Computed values

formula & system & theory & remark & ¹⁷O NMR quadrupolar coupling parameter C_Q [MHz] \\
\hline
InGaZnO4 quenched into the amorphous state at 270 K ps⁻¹ & O atom (bonded to 1 Ga and 2 Zn; 3.48 Å from the defect) at interstitial H (charge -1; as a hydroxyl; nearest metals Zn at 2.4 Å, Zn at 2.5 Å, In at 2.7 Å, In at 2.8 Å and Ga at 3.2 Å) & HSE06 on r²SCAN geometries & such values missed their lab check; a learned potential made the glass; metals trap two of the electrons, and in HSE06 such forms are almost never as stable as charge +1 & 4.91 \\